First-principles data

HSE06 predicts that S substituting for Se (next to 2 Hf and 1 Te) in a sheet of HfTeSe4 (1 in 24) has a computed widest gap near the Fermi level of 1.533 eV and a computed gap between filled and empty levels of 1.533 eV.